First-principles data

InIrF₆ in R-3m, No. 166; SevenNet-l3i5 (machine-learned potential); c11 6.77 GPa; c12 2.68 GPa; c13 11.41 GPa; c33 130.9 GPa; c44 6.27 GPa
monoclinic WO₃ in P2₁/c, No. 14, sheared by +4.5% between the [010] and [001] axes; HISS; m_h* (harmonic average over directions) 1.623 m₀
SnZnBeGeP₄ in Aem2, No. 39; vdW-DF2 (remark: doubtful: it includes the strain energy of another functional's geometry); E_f -0.17 eV/atom
Co₂PuSi₂ in Fmmm, No. 69; GGA-PBEsol; volume per atom 14.2 Å3/atom
BaRuO4 in I41/a; HSE (remark: not the ground state; doubtful: it includes the strain energy of another functional's geometry); E_f -1.66 eV/atom
BeLiNaGeSe₄ in I-4, No. 82, uniaxially strained by -0.5% along [001]; HSE; computed energy gap 3.09 eV
C2H4N2O2 in P21/c, at 6 GPa; LAK; conduction-band effective mass 1.01 m₀
C₁₄H₂₄Sn₂ in C2/m, No. 12; PET-MAD-S 1.6+D3(BJ) (machine-learned potential); volume per atom 10.7 Å3/atom
PtRbCsCl₄Br₂ in I-4m2, No. 119; HSE (remark: doubtful); m_h* (harmonic average over directions) 1.748 m₀
ZrAl₂SrO₆ in R32, No. 155; DFT-LDA; conduction-band effective mass 1.41 m₀
PtMo₃B₄ in Pmmm, No. 47, uniaxially strained by +1.5% along [100]; r²SCAN; d_max from Pt to its first coordination shell 2.344 angstrom; average lateral strain -0.534 %
CdAgY₂ in P4/mmm, No. 123; r²SCAN; density of states within about 0.2 eV of the Fermi energy 0.698 states/eV per atom; Fermi velocity averaged over the Fermi surface 4.048 10⁵ m/s